First-principles data

Task: estimate the ωB97M-V//ωB97X-D3(BJ) result for the metathesis reaction AlF3 + SiCl4 → AlClF2 + SiCl3F in the gas phase.
Answer: ratio of the Eckart tunneling-corrected to the uncorrected rate constant for the highest TS at 100 °C 1, ratio of the Eckart tunneling-corrected to the uncorrected rate constant for the highest TS at 200 °C 1, ratio of the Eckart tunneling-corrected to the uncorrected rate constant for the highest TS at 300 °C 1 and ratio of the Eckart tunneling-corrected to the uncorrected rate constant for the highest TS at 400 °C 1

Q: What does ωB97M-V//ωB97X-D3(BJ) give for the gas-phase oxidative addition of N2H4 to Pt(CH3)2 to form Pt(CH3)2(NH2)2 (remark: spin-contaminated)?
A: The ratio of the Eckart tunneling-corrected to the uncorrected rate constant for the highest TS at 100 °C is 1.2, the ratio of the Eckart tunneling-corrected to the uncorrected rate constant for the highest TS at 200 °C is 1.1, the ratio of the Eckart tunneling-corrected to the uncorrected rate constant for the highest TS at 300 °C is 1.1 and the ratio of the Eckart tunneling-corrected to the uncorrected rate constant for the highest TS at 400 °C is 1.1.

Q: What does ωB97M-V//ωB97X-D3(BJ) give for the gas-phase abstraction Ru(CH2CHCHCH2)(PhEt) + CH3 → Ru(cyclo[C(CHCH3)CHCHCHCHCH])(CH2CHCHCH2) + CH4 (PhEt: ethylbenzene)?
A: The ratio of the Eckart tunneling-corrected to the uncorrected rate constant for the highest TS at 100 °C is 9.5, the ratio of the Eckart tunneling-corrected to the uncorrected rate constant for the highest TS at 200 °C is 3.7, the ratio of the Eckart tunneling-corrected to the uncorrected rate constant for the highest TS at 300 °C is 2.4 and the ratio of the Eckart tunneling-corrected to the uncorrected rate constant for the highest TS at 400 °C is 1.9.

Q: What does ωB97M-V//ωB97X-D3(BJ) give for the homogeneous gas reaction RhCl3 + CH3 → RhCl2 + CH3Cl (abstraction route)?
A: The Eckart tunneling factor at the highest transition state (100 °C, doublet path) is 1, the Eckart tunneling factor at the highest transition state (200 °C, doublet path) is 1, the Eckart tunneling factor at the highest transition state (300 °C, doublet path) is 1 and the Eckart tunneling factor at the highest transition state (400 °C, doublet path) is 1.

Q: What does ωB97M-V//ωB97X-D3(BJ) give for the gas-phase insertion reaction of SiH2 with SiF4 giving SiH2FSiF3?
A: The ratio of the Eckart tunneling-corrected to the uncorrected rate constant for the highest TS at 100 °C is 1, the ratio of the Eckart tunneling-corrected to the uncorrected rate constant for the highest TS at 200 °C is 1, the ratio of the Eckart tunneling-corrected to the uncorrected rate constant for the highest TS at 300 °C is 1 and the ratio of the Eckart tunneling-corrected to the uncorrected rate constant for the highest TS at 400 °C is 1.

Q: What does ωB97M-V//ωB97X-D3(BJ) give for the metathesis reaction Rh(CH2CHCH2)3 + AlH3 → RhH(CH2CHCH2)2 + AlH2(CH2CHCH2) in the gas phase?
A: The ratio of the Eckart tunneling-corrected to the uncorrected rate constant for the highest TS at 100 °C is 1, the ratio of the Eckart tunneling-corrected to the uncorrected rate constant for the highest TS at 200 °C is 1, the ratio of the Eckart tunneling-corrected to the uncorrected rate constant for the highest TS at 300 °C is 1 and the ratio of the Eckart tunneling-corrected to the uncorrected rate constant for the highest TS at 400 °C is 1.

Task: estimate the ωB97M-V//ωB97X-D3(BJ) result for the gas-phase reaction MoO2Br2 + Si(OH)2(OSiH3)2 → MoO(OSi(OH)(OSiH3)2)(OH)Br2 (second reactant: a molecular model of a geminal silanol; surface modeled: silica).
Answer: ratio of the Eckart tunneling-corrected to the uncorrected rate constant for the highest TS at 100 °C 4.3, ratio of the Eckart tunneling-corrected to the uncorrected rate constant for the highest TS at 200 °C 2.3, ratio of the Eckart tunneling-corrected to the uncorrected rate constant for the highest TS at 300 °C 1.8 and ratio of the Eckart tunneling-corrected to the uncorrected rate constant for the highest TS at 400 °C 1.5

Q: What does ωB97M-V//ωB97X-D3(BJ) give for the metathesis reaction InF3 + BH3 → InHF2 + BH2F in the gas phase?
A: The ratio of the Eckart tunneling-corrected to the uncorrected rate constant for the highest TS at 100 °C is 1, the ratio of the Eckart tunneling-corrected to the uncorrected rate constant for the highest TS at 200 °C is 1, the ratio of the Eckart tunneling-corrected to the uncorrected rate constant for the highest TS at 300 °C is 1 and the ratio of the Eckart tunneling-corrected to the uncorrected rate constant for the highest TS at 400 °C is 1.

Q: What does ωB97M-V//ωB97X-D3(BJ) give for the gas-phase reaction WCl5 + Si(OH)(NH2)3 → W(OSi(NH2)3)Cl4 + HCl (second reactant: a molecular model of a silanol on nitride; surface modeled: silicon nitride)?
A: The ratio of the Eckart tunneling-corrected to the uncorrected rate constant for the highest TS at 100 °C is 1, the ratio of the Eckart tunneling-corrected to the uncorrected rate constant for the highest TS at 200 °C is 1, the ratio of the Eckart tunneling-corrected to the uncorrected rate constant for the highest TS at 300 °C is 1 and the ratio of the Eckart tunneling-corrected to the uncorrected rate constant for the highest TS at 400 °C is 1.

Q: What does ωB97M-V//ωB97X-D3(BJ) give for the gas-phase metathesis [NiCl2(tmeda)] + SiH2Cl2 → [NiHCl(tmeda)] + SiHCl3 (tmeda: tetramethylethylenediamine)?
A: The ratio of the Eckart tunneling-corrected to the uncorrected rate constant for the highest TS at 100 °C is 1, the ratio of the Eckart tunneling-corrected to the uncorrected rate constant for the highest TS at 200 °C is 1, the ratio of the Eckart tunneling-corrected to the uncorrected rate constant for the highest TS at 300 °C is 1 and the ratio of the Eckart tunneling-corrected to the uncorrected rate constant for the highest TS at 400 °C is 1.

Task: estimate the ωB97M-V//ωB97X-D3(BJ) result for the gas-phase abstraction Ru(PhEt)(chd) + CH3 → Ru(cyclo[C(CHCH3)CHCHCHCHCH])(chd) + CH4 (PhEt: ethylbenzene, chd: 1,3-cyclohexadiene).
Answer: ratio of the Eckart tunneling-corrected to the uncorrected rate constant for the highest TS at 100 °C 9.1, ratio of the Eckart tunneling-corrected to the uncorrected rate constant for the highest TS at 200 °C 3.6, ratio of the Eckart tunneling-corrected to the uncorrected rate constant for the highest TS at 300 °C 2.4 and ratio of the Eckart tunneling-corrected to the uncorrected rate constant for the highest TS at 400 °C 1.8

Q: What does ωB97M-V//ωB97X-D3(BJ) give for the gas-phase abstraction Ru(dmbd)(CO)3 + OH → Ru(CH3C(CH2)C(CH2)CH2)(CO)3 + H2O (dmbd: 2,3-dimethylbutadiene)?
A: The ratio of the Eckart tunneling-corrected to the uncorrected rate constant for the highest TS at 100 °C is 0.78, the ratio of the Eckart tunneling-corrected to the uncorrected rate constant for the highest TS at 200 °C is 0.80, the ratio of the Eckart tunneling-corrected to the uncorrected rate constant for the highest TS at 300 °C is 0.82 and the ratio of the Eckart tunneling-corrected to the uncorrected rate constant for the highest TS at 400 °C is 0.84.

Q: What does ωB97M-V//ωB97X-D3(BJ) give for the homogeneous gas reaction SiHCl3 + NH2 → SiCl3 + NH3 (abstraction route)?
A: The ratio of the Eckart tunneling-corrected to the uncorrected rate constant for the highest TS at 100 °C is 1.9, the ratio of the Eckart tunneling-corrected to the uncorrected rate constant for the highest TS at 200 °C is 1.5, the ratio of the Eckart tunneling-corrected to the uncorrected rate constant for the highest TS at 300 °C is 1.3 and the ratio of the Eckart tunneling-corrected to the uncorrected rate constant for the highest TS at 400 °C is 1.2.

Task: estimate the ωB97M-V//ωB97X-D3(BJ) result for the gas-phase abstraction Ga(C2H5)3 + OH → Ga(C2H4)(C2H5)2 + H2O.
Answer: ratio of the Eckart tunneling-corrected to the uncorrected rate constant for the highest TS at 100 °C 1, ratio of the Eckart tunneling-corrected to the uncorrected rate constant for the highest TS at 200 °C 1, ratio of the Eckart tunneling-corrected to the uncorrected rate constant for the highest TS at 300 °C 1 and ratio of the Eckart tunneling-corrected to the uncorrected rate constant for the highest TS at 400 °C 1

Q: What does ωB97M-V//ωB97X-D3(BJ) give for the homogeneous gas reaction ScBr3 + H → ScBr2 + HBr (abstraction by H)?
A: The ratio of the Eckart tunneling-corrected to the uncorrected rate constant for the highest TS at 100 °C is 1, the ratio of the Eckart tunneling-corrected to the uncorrected rate constant for the highest TS at 200 °C is 1, the ratio of the Eckart tunneling-corrected to the uncorrected rate constant for the highest TS at 300 °C is 1 and the ratio of the Eckart tunneling-corrected to the uncorrected rate constant for the highest TS at 400 °C is 1.

Task: estimate the ωB97M-V//ωB97X-D3(BJ) result for the gas-phase silylation ScCp3 + SiH4 → Sc(SiH3)Cp2 + CpH.
Answer: ratio of the Eckart tunneling-corrected to the uncorrected rate constant for the highest TS at 100 °C 2.2, ratio of the Eckart tunneling-corrected to the uncorrected rate constant for the highest TS at 200 °C 1.6, ratio of the Eckart tunneling-corrected to the uncorrected rate constant for the highest TS at 300 °C 1.4 and ratio of the Eckart tunneling-corrected to the uncorrected rate constant for the highest TS at 400 °C 1.3

Task: estimate the ωB97M-V//ωB97X-D3(BJ) result for the gas-phase reaction Hf(CH3O)3Cp + SiH(NH2)3 → HfH(CH3O)3 + Si(NH2)3(cyclo[CHCHCHCHCH]) (second reactant: a molecular model of a hydride on nitride; surface modeled: silicon nitride) (remark: another of the model's groups binds in the highest saddle, which may lie too low).
Answer: ratio of the Eckart tunneling-corrected to the uncorrected rate constant for the highest TS at 100 °C 1, ratio of the Eckart tunneling-corrected to the uncorrected rate constant for the highest TS at 200 °C 1, ratio of the Eckart tunneling-corrected to the uncorrected rate constant for the highest TS at 300 °C 1 and ratio of the Eckart tunneling-corrected to the uncorrected rate constant for the highest TS at 400 °C 1

Task: estimate the ωB97M-V//ωB97X-D3(BJ) result for the reaction of MoBr4 with SiH4 to form Mo(SiH3)Br3 and HBr in the gas phase.
Answer: ratio of the Eckart tunneling-corrected to the uncorrected rate constant for the highest TS at 100 °C 1.2, ratio of the Eckart tunneling-corrected to the uncorrected rate constant for the highest TS at 200 °C 1.1, ratio of the Eckart tunneling-corrected to the uncorrected rate constant for the highest TS at 300 °C 1.1 and ratio of the Eckart tunneling-corrected to the uncorrected rate constant for the highest TS at 400 °C 1.1

Task: estimate the ωB97M-V//ωB97X-D3(BJ) result for the metathesis reaction Ni(CH2CHCH2)2 + Zn(C2H5)2 → Ni(CH2CHCH2)(C2H5) + Zn(CH2CHCH2)(C2H5) in the gas phase.
Answer: ratio of the Eckart tunneling-corrected to the uncorrected rate constant for the highest TS at 100 °C 1, ratio of the Eckart tunneling-corrected to the uncorrected rate constant for the highest TS at 200 °C 1, ratio of the Eckart tunneling-corrected to the uncorrected rate constant for the highest TS at 300 °C 1 and ratio of the Eckart tunneling-corrected to the uncorrected rate constant for the highest TS at 400 °C 1

Task: estimate the ωB97M-V//ωB97X-D3(BJ) result for the gas-phase protolysis Mo(CH2CHCH2)Cp(CO)2 + HCOOH → Mo(CH2CHCH2)(HCOO)(CO)2 + CpH.
Answer: ratio of the Eckart tunneling-corrected to the uncorrected rate constant for the highest TS at 100 °C 2.9, ratio of the Eckart tunneling-corrected to the uncorrected rate constant for the highest TS at 200 °C 1.9, ratio of the Eckart tunneling-corrected to the uncorrected rate constant for the highest TS at 300 °C 1.5 and ratio of the Eckart tunneling-corrected to the uncorrected rate constant for the highest TS at 400 °C 1.4

Q: What does ωB97M-V//ωB97X-D3(BJ) give for the gas-phase protolysis CoCp2 + HCl → CoCpCl + CpH?
A: The Eckart tunneling factor at the highest transition state (100 °C, doublet path) is 1, the Eckart tunneling factor at the highest transition state (200 °C, doublet path) is 1, the Eckart tunneling factor at the highest transition state (300 °C, doublet path) is 1 and the Eckart tunneling factor at the highest transition state (400 °C, doublet path) is 1.

Q: What does ωB97M-V//ωB97X-D3(BJ) give for the gas-phase conversion of SiH(CH3)3 to SiH(CH3)2(OCHO) via protonolysis by HCOOH with release of CH4?
A: The ratio of the Eckart tunneling-corrected to the uncorrected rate constant for the highest TS at 100 °C is 3, the ratio of the Eckart tunneling-corrected to the uncorrected rate constant for the highest TS at 200 °C is 1.9, the ratio of the Eckart tunneling-corrected to the uncorrected rate constant for the highest TS at 300 °C is 1.5 and the ratio of the Eckart tunneling-corrected to the uncorrected rate constant for the highest TS at 400 °C is 1.3.

Task: estimate the ωB97M-V//ωB97X-D3(BJ) result for the gas-phase abstraction MoH2Cp2 + OH → MoHCp2 + H2O.
Answer: ratio of the Eckart tunneling-corrected to the uncorrected rate constant for the highest TS at 100 °C 1, ratio of the Eckart tunneling-corrected to the uncorrected rate constant for the highest TS at 200 °C 1, ratio of the Eckart tunneling-corrected to the uncorrected rate constant for the highest TS at 300 °C 1 and ratio of the Eckart tunneling-corrected to the uncorrected rate constant for the highest TS at 400 °C 1

Task: estimate the ωB97M-V//ωB97X-D3(BJ) result for the gas-phase protolysis SiH3N(CH3)2 + HI → SiH2IN(CH3)2 + H2.
Answer: ratio of the Eckart tunneling-corrected to the uncorrected rate constant for the highest TS at 100 °C 1.2, ratio of the Eckart tunneling-corrected to the uncorrected rate constant for the highest TS at 200 °C 1.1, ratio of the Eckart tunneling-corrected to the uncorrected rate constant for the highest TS at 300 °C 1.1 and ratio of the Eckart tunneling-corrected to the uncorrected rate constant for the highest TS at 400 °C 1.1